First-principles data

[a mean-field microkinetic model on optB88-vdW//rev-vdW-DF2 (worse than guessing on published processes)] thermal ALD cycle Ru(CO)5 / purge / O3 / purge for Ru on Ru(0001), doses: 10 Pa for 2 s then 100 Pa for 10 s, with 5 s purges (remark: this model missed its lab check; the model has no sink for the precursor's carbon, so any that stays limits growth; unlimited, CVD-like growth from an endless supply of gas): net Ru atom uptake per ALD cycle at 100 °C = 11 atoms/nm²